First-principles data

Ba2OBr2 [Ibam] by LDA → cell volume per atom 29.0 Å3/atom
CsH2SbO4 [P21], biaxial ε_∥ = -1.5%, (001) plane by MACE-MPA-0 (machine-learned potential) → cell volume per atom 18.4 Å3/atom
B2 VRu [Pm-3m] by PBEsol → second-order elastic constant C44 109.0 GPa
ordered HgS0.5Te0.5 [P3m1] by PBEsol → ρ 7.770 g/cm3, a-axis lattice constant 4.382 angstrom, c lattice constant 7.209 angstrom, average Hg-site bond length (4 nearest neighbors) 2.695 angstrom